Within r2SCAN meta-GGA, an O atom (bonded to 2 In and 2 Ga; 3.66 Å from the defect) at interstitial H (charge -1; as a hydroxyl; nearest metals Zn at 2.4 Å, Ga at 2.5 Å, Ga at 2.5 Å, Ga at 2.6 Å and Zn at 3.3 Å) in amorphous In-Ga-Zn oxide (In:Ga:Zn = 2:1:3) (remark: such values missed their lab check; a learned potential made the glass; metals trap two of the electrons, and in HSE06 such forms are almost never as stable as charge +1; includes a lasting rearrangement of the glass) is found to have a quadrupole coupling C_Q of ¹⁷O of 3.97 MHz and a field-gradient asymmetry η of 0.10.
An O atom (neighbours Ga at 1.94 Å (which has 5 O), In at 2.07 Å (6 O), In at 2.16 Å (6 O); 3.02 Å from the defect) at interstitial H (charge -1; as H on metal; nearest metals In at 1.8 Å, Ga at 1.9 Å, In at 2.5 Å, Zn at 2.6 Å and In at 3.2 Å) in amorphous multicomponent oxide with In, Ga and Zn cations in a mole ratio of 2:3:1 was studied in LAK on r2SCAN geometries (remark: such values missed their lab check; a learned potential made the glass; usually not the lowest form at this charge), where its quadrupole coupling C_Q of ¹⁷O equals 2.54 MHz and its field-gradient asymmetry η equals 0.47.
Within HSE06 on r2SCAN geometries, an O atom (bonded to 1 Ga and 3 Zn; 3.73 Å from the defect) at interstitial H (charge -1; as a hydroxyl; nearest metals Zn at 2.6 Å, Zn at 2.7 Å, Zn at 2.9 Å, Ga at 3.0 Å and In at 3.2 Å) in amorphous In-Ga-Zn oxide (In:Ga:Zn = 1:3:6) (remark: such values missed their lab check; a learned potential made the glass; it may ionize in a larger cell; metals trap two of the electrons, and in HSE06 such forms are almost never as stable as charge +1) is found to have a quadrupole coupling C_Q of ¹⁷O of 3.22 MHz.
Within LAK on r2SCAN geometries, an O atom (bonded to 4 In; 3.06 Å from the defect) at an O vacancy holding two H (charge 0; as two H on metals; the missing O was bonded to 3 In and 1 Zn; nearest metals In at 2.0 Å, In at 2.1 Å, In at 2.4 Å, Zn at 2.7 Å and In at 3.3 Å) in amorphous In-Zn oxide (In:Zn = 2:1) (remark: such values missed their lab check; a learned potential made the glass; the sign means little, as η is near 1) is found to have a quadrupole coupling C_Q of ¹⁷O of -0.95 MHz.